Computed values

With BLYP, we obtain for the (110) surface of MgSc2Ir (Fm-3m) (4.7 Å film) a density of states within about 0.2 eV of the Fermi level of 1.365 states/eV per atom.
Calculations on the (0001) facet of TmH<sub>3</sub> (thulium(III) hydride) (P6<sub>3</sub>/mmc, hexagonal) (film 12.8 angstroms in thickness) with PBEsol yield a density of states within about 0.2 eV of the Fermi level of 1.870 states/eV per atom, a spin polarisation near the Fermi level of -96.16 % and a largest spin moment on one atom of 1.668 μB.
With r2SCAN, we obtain for the PtIr<sub>2</sub>Ge<sub>4</sub>(001) surface (C2/m, monoclinic) (film 5.6 angstroms in thickness) a density of states within about 0.2 eV of the Fermi level of 0.583 states/eV per atom.
With PBEsol, we obtain for Co<sub>4</sub>Rh<sub>3</sub> (R3m, rhombohedral) a density of states within about 0.2 eV of the Fermi level of 1.334 states/eV per atom, a spin polarisation near the Fermi level of -23.78 % and a largest spin moment on one atom of 1.786 μB.
Calculations on the Cd<sub>2</sub>Cu<sub>9</sub>Ca(100) surface (P4/mbm, tetragonal) (film 12.4 angstroms in thickness) with LDA yield a density of states within about 0.2 eV of the Fermi level of 0.302 states/eV per atom.
Calculations on Zr5Te4 (I4/m) with TASK yield a density of states within about 0.2 eV of the Fermi level of 0.547 states/eV per atom.
With r2SCAN, we obtain for the RhLa<sub>2</sub>As<sub>2</sub>(11-20) surface (P6<sub>3</sub>/mmc, hexagonal) (film 6.4 angstroms in thickness) a density of states within about 0.2 eV of the Fermi level of 0.814 states/eV per atom.
With HSE06, we obtain for the (10-10) surface of Y6FeSn2 (P-62m) (13.9 Å film) a density of states within about 0.2 eV of the Fermi level of 0.423 states/eV per atom, a spin polarisation near the Fermi level of 29.79 % and a largest spin moment on one atom of 2.955 μB.
With optB88-vdW, we obtain for Sr6GeN2 (C2/m) a density of states within about 0.2 eV of the Fermi level of 0.554 states/eV per atom.
Calculations on the (11-20) surface of GaAlAs2 (P-3m1) (9.4 Å film) with LDA (remark: doubtful: the cell's symmetry or starting geometry may have kept it from a lower structure) yield a density of states within about 0.2 eV of the Fermi level of 0.398 states/eV per atom.
Calculations on the (100) surface of YTiNbIr2 (I-4m2) (8.6 Å film) with PBEsol yield a density of states within about 0.2 eV of the Fermi level of 1.009 states/eV per atom.
Calculations on the AlAuNiZr(11-20) surface (P-3m1, trigonal) (film 10.6 angstroms in thickness) with SOGGA yield a density of states within about 0.2 eV of the Fermi level of 0.653 states/eV per atom.
With HSE06, we obtain for the TaTi<sub>2</sub>Zr<sub>3</sub>N<sub>6</sub>(010) surface (C2/m, monoclinic) (film 9.4 angstroms in thickness) a density of states within about 0.2 eV of the Fermi level of 0.284 states/eV per atom.
With r2SCAN, we obtain for the NiHf<sub>2</sub>P(010) surface (P2<sub>1</sub>/m, monoclinic) (film 3.6 angstroms in thickness) a density of states within about 0.2 eV of the Fermi level of 1.002 states/eV per atom.
Calculations on the AuPd<sub>2</sub>Y<sub>2</sub>(100) surface (P4/mbm, tetragonal) (film 3.7 angstroms in thickness) with rMS-RPBEl (remark: doubtful) yield a density of states within about 0.2 eV of the Fermi level of 0.970 states/eV per atom.
With r2SCAN, we obtain for a (110) slab of CuAuPd<sub>4</sub> (thickness of about 12 Å, with substitution of the outermost Au by Ag) a density of states within about 0.2 eV of the Fermi level of 1.193 states/eV per atom.
With HSE06, we obtain for the La<sub>5</sub>NS<sub>4</sub>(100) surface (R-3m, rhombohedral) (film 13.6 angstroms in thickness) a density of states within about 0.2 eV of the Fermi level of 0.363 states/eV per atom.
Calculations on the Ta<sub>2</sub>CN(11-20) surface (P-6m2, hexagonal) (film 5.9 angstroms in thickness) with MS1 yield a density of states within about 0.2 eV of the Fermi level of 0.577 states/eV per atom.
Calculations on the (100) surface of B19 TiPd (Pmma) (13.6 Å film) with HSE06 yield a density of states within about 0.2 eV of the Fermi level of 0.760 states/eV per atom.
Calculations on Zr<sub>3</sub>N<sub>2</sub> (Immm, orthorhombic) with TM yield a density of states within about 0.2 eV of the Fermi level of 0.415 states/eV per atom.
Calculations on ZnV<sub>2</sub>N (P6<sub>3</sub>/mmc, hexagonal) with PBEsol yield a density of states within about 0.2 eV of the Fermi level of 0.668 states/eV per atom, a shear modulus (Hill average) of 117.2 GPa, a Young's modulus (Hill average) of 290.0 GPa, an elastic constant C11 of 356.3 GPa, an elastic constant C12 of 78.67 GPa and an elastic constant C13 of 122.4 GPa.
Calculations on the PdRh(11-20) surface (P3m1, trigonal) (film 5.4 angstroms in thickness) with PBEsol yield a density of states within about 0.2 eV of the Fermi level of 1.901 states/eV per atom.
Calculations on a (100) slab of NiScC<sub>2</sub> (thickness of about 8 Å, with substitution of the outermost Ni by Co) with r2SCAN yield a density of states within about 0.2 eV of the Fermi level of 0.453 states/eV per atom.
With PBEsol, we obtain for Zn<sub>3</sub>Cu<sub>2</sub>Nb (P4/mmm, tetragonal) a density of states within about 0.2 eV of the Fermi level of 0.379 states/eV per atom, a shear modulus (Hill average) of 56.21 GPa, a Young's modulus (Hill average) of 149.5 GPa, an elastic constant C11 of 197.7 GPa, an elastic constant C12 of 114.3 GPa and an elastic constant C13 of 133.7 GPa.
With PBEsol, we obtain for ZnAgGd<sub>2</sub> (P4/mmm, tetragonal) a density of states within about 0.2 eV of the Fermi level of 0.880 states/eV per atom, a mean Fermi velocity of 2.773 10⁵ m/s, a spin polarisation near the Fermi level of 4.10 % and a largest spin moment on one atom of 7.129 μB.
Calculations on the Cu<sub>5</sub>Au(10-10) surface (P-62m, hexagonal) (film 7.8 angstroms in thickness) with r2SCAN (remark: doubtful) yield a density of states within about 0.2 eV of the Fermi level of 0.404 states/eV per atom.
Calculations on the Nb<sub>5</sub>Ta<sub>2</sub>(0001) surface (R-3m, rhombohedral) (film 13.3 angstroms in thickness) with HSE12s yield a density of states within about 0.2 eV of the Fermi level of 1.083 states/eV per atom.
With r2SCAN, we obtain for the AuNb<sub>3</sub>(110) surface (P4/mmm, tetragonal) (film 11.9 angstroms in thickness) a density of states within about 0.2 eV of the Fermi level of 0.869 states/eV per atom.
With r2SCAN+D3(BJ)-ATM, we obtain for the BiMg<sub>5</sub>(10-10) surface (R32, rhombohedral) (film 9.6 angstroms in thickness) a density of states within about 0.2 eV of the Fermi level of 0.462 states/eV per atom.
With PBEsol, we obtain for the Cu<sub>7</sub>Ag(110) surface (P4/mmm, tetragonal) (film 7.4 angstroms in thickness) (remark: doubtful) a density of states within about 0.2 eV of the Fermi level of 0.386 states/eV per atom.
Calculations on the Al<sub>2</sub>Ir(10-10) surface (P-62m, hexagonal) (film 12.3 angstroms in thickness) with HISS yield a density of states within about 0.2 eV of the Fermi level of 0.242 states/eV per atom.
With r2SCAN, we obtain for the Pd<sub>2</sub>CaSb(100) surface (Pnma, orthorhombic) (film 11.3 angstroms in thickness) a density of states within about 0.2 eV of the Fermi level of 0.535 states/eV per atom.